First-principles data

* Ga4P2AsSb (space group P3m1), +2% uniaxial strain along [1-100]: PET-OMat-S (machine-learned potential) E_strain 2.581 meV atom⁻¹, uniaxial stress (+ tensile, − compressive) 1.769 GPa